Computed values

| Compound | Case | Theory | Remark | Ec,int from the path's maximum slope, forward direction [MV/cm] | Ideal coercive field from the steepest point of the switching energy profile, backward [MV/cm] |
|---|---|---|---|---|---|
| polar orthorhombic (Pca21) ZrO2 | (011) film at -1% biaxial strain, uniform polarization reversal with the polar and spacer layers swapping roles | PBEsol | the same calculation in r2SCAN+rVV10 missed its lab check; real films switch at far lower fields | 10.0 | 10.0 |
| polar orthorhombic (Pca21) Hf0.5Zr0.5O2 with Sc on 3.12% of the cation sites and P on 3.12% of the cation sites | stress-free, one quasi-random Hf15Zr15ScPO64 cell, uniform polarization reversal through the tetragonal structure | LDA | the same calculation in r2SCAN+rVV10 missed its lab check; the tetragonal structure is distorted; real films switch at far lower fields | 45.5 | 22.6 |